Calculations on WKSbO6 in No. 46 with Boltzmann equation in r2SCAN yield a relative coherence contribution to the lattice thermal conductivity at 300 K (BTE, r2SCAN) of 18.95 %, a lattice thermal conductivity anisotropy ratio κ_max/κ_min at 300 K (BTE, r2SCAN) of 1.48, a lattice thermal conductivity along the least conductive direction at 300 K (BTE, r2SCAN) of 1.81 W/m-K, a mean ratio of phonon line width to phonon frequency at 300 K (DFT-BTE, r2SCAN) of 3.28 % and an orientationally averaged κ_lat at 300 K from r2SCAN of 2.28 W/m-K. Calculations on Cs3AuSn4 in Pmmn with Boltzmann equation in r2SCAN yield a relative coherence contribution to the lattice thermal conductivity at 300 K (BTE, r2SCAN) of 15.23 %, a lattice thermal conductivity anisotropy κ_max/κ_min at 300 K (r2SCAN) of 2.5, a smallest principal value of the lattice thermal conductivity tensor at 300 K calculated with the r²SCAN functional of 0.24 W/m-K, a r2SCAN average phonon linewidth-to-frequency ratio at 300 K of 5.8 % and an average κ_L at 300 K (BTE, r2SCAN) of 0.38 W/m-K.